{"compound": "Lu4O5F2", "space_group": "No. 166", "method": "hybrid DFT (HSE06)", "calculated band-gap energy [eV]": 6.06}
{"compound": "potassium copper hydride (KCuH2)", "space_group": "No. 122", "method": "DFT (r2SCAN)", "calculated band-gap energy [eV]": 2.65}
{"compound": "Ni2Mn2SbAs", "space_group": "No. 115", "method": "DFT (r2SCAN)", "calculated band-gap energy [eV]": 0.00}
{"compound": "potassium chromium oxide (K2Cr4O13)", "space_group": "No. 5", "system": "treated as non-magnetic", "method": "DFT (r2SCAN)", "calculated band-gap energy [eV]": 2.19}
{"compound": "thallium calcium iodide (TlCaI3)", "space_group": "No. 63", "method": "HSEsol", "calculated band-gap energy [eV]": 4.00}
{"compound": "lithium molybdenum nitride (Li2MoN2)", "space_group": "No. 160", "method": "hybrid DFT (HSE06)", "calculated band-gap energy [eV]": 1.18}
{"compound": "MgZrCl6", "space_group": "P-31m", "method": "DFT-PBE", "calculated band-gap energy [eV]": 3.68}
{"compound": "potassium cadmium chloride (KCdCl3)", "space_group": "No. 15", "system": "treated as non-magnetic", "method": "r2SCAN+U", "calculated band-gap energy [eV]": 4.21}